DFT results

Crystal; Space group; Functional; B_0 [GPa]; observed
inverse Heusler Mn2CoSi; -; r²SCAN; 167; -
KY6O6 (potassium yttrium oxide); No. 139; r2SCAN+rVV10; 42; -
Gd2O3 (gadolinium(III) oxide); No. 206; r²SCAN; 142; bulk modulus 134 GPa (cubic C-type, pressure derivative fixed at 4)
NaHgZn2InTe5; No. 19; r2SCAN+rVV10; 33; -
Ra2PO2N2H; No. 19; r2SCAN+D4; 69; -
NdZnPO; No. 129; r²SCAN; 84; -
Ti3Nb2N6; Cmmm; r²SCAN; 281; -
Zr3O (zirconium oxide); No. 74; r²SCAN; 140; -